Calculated properties

Nb5Ir4Pd [P4/mmm]; HSE06 hybrid DFT; density of states within about 0.2 eV of the Fermi level 0.655 states/eV per atom